Simulation summary

At the WC level, trigonal lanthanum lutetium yttrium oxide (LaLuY2O6) [P3m1, no. 156] (remark: doubtful: it includes the strain energy of another functional's geometry) shows an E_mix (ref. LaYO3 and LuYO3, both P3m1) of 20.28 meV/atom.